Calculated properties

1. AlB2-type ZrB2 (space group P6/mmm), +4.5% shear strain between [0001] and [1-100]: DFT-HSE06 lowest zone-center optical phonon frequency (negative if imaginary) 429.6 cm^-1
2. AlGaBaSe₄ (space group P4/nbm), biaxially strained by -1.5% in the (001) plane: DFT-r2SCAN (remark: without LO-TO splitting) highest Γ-point phonon frequency 397 cm^-1